| Formula | Case | Functional | B–N distance to the leaving group [Å] | Length of the new B-F bond [Å] | Angle between the newly formed bond and the leaving-group bond [degrees] |
|---|---|---|---|---|---|
| the third intermediate in the aqueous cleavage of the B-N bond of B(NH2)(OH)-NHB(NH2)2 (a cluster model of boron nitride) by HF | 3 further explicit waters, etchant at 1 mol/L, associative path; at this point: adduct | B3LYP-D4/C-PCM | 1.623 | 1.448 | 104 |